aluminum nitride (AlN), titanium on the aluminum site adjacent to scandium on the aluminum site (TiAl–ScAl), charge -1, spin 1, about Cs symmetry, nucleus: Al with 4 N at 1.81 to 1.91 Å, 3.18 Å from the atom with the most spin, mean of 2 alike | DD-PBE0 on HSE06 geometries (remark: the isotropic part lacks core polarization) | ²⁷Al isotropic hyperfine coupling constant: 8.57 MHz | ²⁷Al dipolar hyperfine coupling b (A_∥ = a_iso + 2b): 0.69 MHz
amorphous SiO₂ surface carrying 4.1 × 10¹⁴ OH/cm², band of the symmetric Si-O stretch of O bonded to two Si (mixed with the rock of CH3 bonded to Si; motion of the slab's own bonds; 2 modes per cell) at the reacting site after the step O-H* + O-SiMe2(NMe2)* → (O)2SiMe2* + HNMe2 (earlier: SiMe2(NMe2)2 binds at O-H and loses NMe2 as HNMe2), cell area 1.5 nm² | r2SCAN+rVV10 (remark: such values missed their lab check in r2SCAN+rVV10; one small patch, and a learned potential made the glass; the product may have lower forms; less sure, as it couples to atoms that were held) | harmonic vibrational frequency (intensity-weighted average): 755 1/cm
the reaction RuO(CH2CHCHCH2)* → RuO* + CH2CHCHCH2* on Ru(10-15) | harmonic transition-state theory on optB88-vdW//rev-vdW-DF2 (remark: the same calculation in rev-vdW-DF2 missed its lab check on barriers; a bond is so stretched that an adsorbate may be little more than its pieces) | log10(k_f/s⁻¹) at 400 °C: 11.2
an SnS-type monolayer of SnGeS2 (Ge and S above, Sn and S below), uniform polarization reversal at fixed lattice | r2SCAN+rVV10 (remark: not checked against measurements) | activation barrier for polarization switching: 424.43 meV per 4-atom cell
bare Pd(111), N atom (in H3N2; bonded to 2 H and N, and to Pd of the surface) of the adsorbed product of the step N2H4 → NHNH2* + H* (N2H4 dissociates at a bond to H), coverage 0.95 per nm² | r2SCAN on r2SCAN+rVV10 geometries (remark: the product may have lower forms) | net Bader charge of the nitrogen atom in the ground state: -0.78 e | Q_Bader of N (final state, incl. core-hole charge): -0.98 e | core-hole-induced increase in the adsorbate's Bader electron count (overestimates CT): 0.69
amorphous Al₂O₃ MIM capacitor with W(110) electrodes, model's 4 W atoms bonded to six W and two O in the electrode in a stack | PBEsol on r2SCAN geometries (remark: atoms' shifts narrowly missed their lab check; one small model of the interface; the stack has a lower, rebuilt form) | average initial-state shift of the tungsten 4f binding energy with respect to its mean value inside the electrode: 0.40 eV | minimum initial-state W 4f core-level shift relative to the mean line inside the electrode: 0.28 eV | maximum initial-state W 4f core-level shift relative to the mean line inside the electrode: 0.52 eV
non-crystalline In-Ga oxide of metal composition In:Ga = 2:1, O atom (bonded to 2 In and 2 Ga; 3.62 Å from the defect) at interstitial H (charge -1; as a hydroxyl; nearest metals In at 2.4 Å, Ga at 2.4 Å, In at 2.6 Å, In at 2.6 Å and In at 3.1 Å) | r2SCAN meta-GGA (remark: not checked against measurements; a learned potential made the glass; metals trap two of the electrons, and in HSE06 such forms are almost never as stable as charge +1; includes a lasting rearrangement of the glass; without the cell's charged background, about 0.2 eV higher per unit of positive charge; with the core hole its sign may differ) | ΔE_B(O 1s, initial state) with respect to the pristine-film O average: 0.09 eV | initial-state O 1s core-level shift (CLS) from the same atom's binding energy in the pristine structure: -0.07 eV
Sn:ZrO₂ in the antipolar Pbca phase, 6.25 cation% Sn, Zr₃₀Sn₂O₆₄ SQS supercell, one configuration, matched to the polar phase's (111) plane at 0% biaxial strain, own lowest-energy orientation | r2SCAN meta-GGA (remark: not checked against measurements) | energy relative to the polar orthorhombic Pca2_1 film: -5.8 meV per formula unit
diamond-cubic Ge in Fd-3m, interstitial Co, charge +1, 2 unpaired electrons, no free-carrier scattering, 1e20 defects/cm³ | PBEsol (partly with r2SCAN force constants) + T-matrix and Boltzmann transport (remark: the same calculation in r2SCAN missed its lab check on dopants that give free carriers; leaves out scattering by the defect's spin or reorientation; the host's gap nearly or wholly closes in this functional; sensitive to a small gap between the defect's levels) | mean phonon-defect scattering rate τ⁻¹ at 0.5 THz from the force-constant perturbation V_K alone: 0.023 ns⁻¹ | mean phonon-defect scattering rate τ⁻¹ at 1 THz from the force-constant perturbation V_K alone: 0.43 ns⁻¹ | mean phonon-defect scattering rate τ⁻¹ at 1.5 THz from the force-constant perturbation V_K alone: 7.6 ns⁻¹ | mean phonon-defect scattering rate τ⁻¹ at 2 THz from the force-constant perturbation V_K alone: 53 ns⁻¹ | mean phonon-defect scattering rate τ⁻¹ at 3 THz from the force-constant perturbation V_K alone: 42 ns⁻¹ | mean phonon-defect scattering rate τ⁻¹ at 4 THz from the force-constant perturbation V_K alone: 12 ns⁻¹
baddeleyite-type HfO₂, silicon on the hafnium site adjacent to carbon on the oxygen site (SiHf–CO), O sublattice position coordinated by 4 Hf atoms, mean separation 2.20 Å, total spin magnetization 0 μB (charge state 0), 1 μB (charge state -1) | DD-r2SCAN (remark: it has rearranged away from the named sites; one charge is never the lowest (negative U); a lower electronic state was found; the host also self-traps holes; such values missed their lab check) | vertical optical emission energy, defect to valence band, charge -1 before capture: 1.56 eV | vertical photoionization energy for hole emission from charge state 0: 6.49 eV
reaction Mo((CH₃)₃CN)2Cl₂* → Mo((CH₃)₃CN)2Cl* + Cl* on Mo(110) precovered with 11.4 H per nm², surface cell area 1.75 nm² | r2SCAN+rVV10//rev-vdW-DF2 (remark: the same calculation in rev-vdW-DF2 missed its lab check on clean surfaces' barriers; the barrier may be too high, as the path starts above the reactants' lowest state; the clean surface's value is doubtful) | transition-state destabilisation relative to the clean surface, both energies referenced to the gas (positive = less stable): 1.92 eV
amorphous In-Zn oxide (In:Zn = 1:3), Zn atom (bonded to 4 O; 3.32 Å from the defect) at interstitial H (charge +1; as a hydroxyl; nearest metals Zn at 2.4 Å, Zn at 2.5 Å, Zn at 2.7 Å, In at 2.8 Å and Zn at 3.0 Å) | r2SCAN meta-GGA (remark: not checked against measurements; a learned potential made the glass; without the cell's charged background, about 0.2 eV higher per unit of positive charge; with the core hole its sign may differ) | ΔE_B(Zn 1s, initial state) with respect to the pristine-film Zn average: -0.59 eV | initial-state Zn 1s core-level shift (CLS) from the same atom's binding energy in the pristine structure: 0.07 eV
GaN(0001) (initially 0.75 ML NH₂ + 0.25 ML NH₃ filling the Ga top sites) with 1.0 Cl atoms per nm² in place of NH₂, 1.05 nm² surface cell | r2SCAN+rVV10 (remark: from a provisional projection; the polar slab has an unscreened field) | mean ICOHP of the intact Ga–N back bonds before modification, for surface Ga bonded to 1 Cl of the added atoms: -5.66 eV | ⟨ICOHP⟩ of intact Ga–N backbonds, after modification, surface Ga with 1 added Cl: -5.97 eV
Ru diffusion along the Σ11 (113)[1-10] symmetric tilt grain boundary in fcc Ir | DFT (PBEsol) (remark: the same calculation in r2SCAN missed its lab check) | activation energy Q for diffusion parallel to [1-10], incl. any defect formation: 3.00 eV | activation energy Q for diffusion parallel to [33-2], incl. any defect formation: 4.35 eV
tantalum nitride (Ta₄N₃) in I4/mmm, diffusion of interstitial antimony, vacancy-ordered B1 superstructure | RPBE on r2SCAN geometries (remark: not checked against measurements; a lower path may be missing) | activation energy for migration within the (001) plane: 3.79 eV | upper bound on the 3D migration barrier: 4.56 eV | transition-state solution energy of Sb, highest saddle, vs. elemental bulk Sb: 11.55 eV
Bi_4 cluster on monolayer WS₂, putative global minimum, unreacted with the surface | r2SCAN+rVV10 (remark: this method missed its lab check) | energy gain per atom on clustering of isolated adatoms (positive if clustering is favorable): 1.85 eV | ΔE for detaching one adatom to infinite separation on the surface: 3.17 eV | E_b = (E_slab + n E_atom − E_cluster/slab)/n: 2.13 eV | dissociation energy into adsorbed 2-atom and 2-atom clusters: 3.26 eV
α-Ga₂O₃ (R-3c) doped with W on 3.12% of the Ga sites (1.3×10²¹ cm⁻³), periodic neutral dopants, r2SCAN lattice of the undoped material, dopant site symmetry 3, SOC not included | r2SCAN meta-GGA (remark: not checked against measurements; the conduction band edge is ill-defined) | doping-induced shift of the lowest sublevel of the split conduction band edge (majority spin): 0.017 eV | fraction of the majority-spin conduction-band-edge spectral weight in the lowest of its split levels: 40 % | majority-spin energy shift due to doping of the second-lowest-lying level of the split conduction band bottom: 0.088 eV | majority-spin spectral weight of the second-lowest split conduction-band-edge level: 58 %
bilayer of PtSSe (S-Pt-Se from the bottom) midway between AbC AcB and AbC BaC stacking, site order: bottom to top, uppercase = anion | HSE06-D3(BJ) on r2SCAN+rVV10 geometries (remark: not checked against measurements) | ΔV (top vacuum − bottom vacuum): 1414.9 mV
monoclinic ZrO₂ in P2₁/c, germanium on the zirconium site adjacent to aluminum on the zirconium site (GeZr–AlZr), q = 0, S = 1/2, approximately C1 symmetry | PBEsol on HSE06 geometries (remark: a lower, rearranged state exists) | summed spin population Σρ(Al): -0.01 electrons | summed spin population Σρ(Ge): 0.00 electrons | summed spin population Σρ(O): 1.02 electrons | summed spin population Σρ(Zr): -0.01 electrons
the gas-phase dissociative electron attachment e⁻ + TiCl4(thf) → TiCl4⁻ + THF, thf: tetrahydrofuran | ωB97M-V//ωB97X-D3(BJ) (remark: not checked against measurements) | reaction threshold energy from thermochemistry at 0 K: -2.49 eV
3C-SiC, ruthenium on the silicon site (RuSi), 3C polytype, charge +1, spin 1/2, about D2d symmetry, nucleus: C with 4 Si at 1.88 to 1.89 Å, 4.75 Å from the atom with the most spin, mean of 4 alike | HSE06 hybrid DFT | isotropic ¹³C hyperfine coupling constant: 3.33 MHz | axial component b of the carbon-13 hyperfine tensor (A∥ = a + 2b): 0.80 MHz | Voronoi spin population of the atom: 0.007 electrons | net s-electron spin within the atom's projector augmented-wave sphere: 0.001 electrons | PAW-sphere p spin population of the atom: 0.004 electrons
non-crystalline Ga-Zn oxide of metal composition Ga:Zn = 1:1, O atom (of a hydroxyl; neighbours Ga at 1.89 Å (which has 4 O), Ga at 1.92 Å (4 O); H at 0.982 Å; 0.98 Å from the defect) at interstitial H (charge +1; as a hydroxyl; nearest metals Ga at 2.4 Å, Ga at 2.5 Å, Ga at 2.6 Å, Zn at 2.9 Å and Zn at 3.1 Å) | LAK ΔSCF on r2SCAN geometries (remark: a learned potential made the glass; includes a lasting rearrangement of the glass; without the cell's charged background, about 0.2 eV higher per unit of positive charge) | XPS chemical shift ΔE_b of the O 1s level relative to its mean in the defect-free film: 2.01 eV
8-formula-unit BaTiO₃ perovskite supercell with 4 Bi substituted for Ba and 4 Sc for Ti, single SQS, fully relaxed, space group Cc, pseudocubic a ≤ b ≤ c | DFT (PBEsol) (remark: not checked against measurements) | a-axis lattice constant: 3.989 Å | b: 3.989 Å | unit-cell dimension c: 4.203 Å | formula-unit volume: 66.89 Å^3 | average inter-octahedral bond angle at the shared anions: 162.7 ° | max. cell-angle deviation from 90°: 0.5 °
hafnium zirconium oxide (HfZrO₄) in Pc, tungsten on the hafnium site adjacent to magnesium on the hafnium site (WHf–MgHf), polar orthorhombic phase, Hf and Zr in alternate (001) planes, charge -1, spin 1/2, about C1 symmetry, nucleus: Mg with 6 O at 2.07 to 2.26 Å, part of the defect, 3.64 Å from the atom with the most spin | HSE06 hybrid DFT | Voronoi spin population of the atom: 0.000 electrons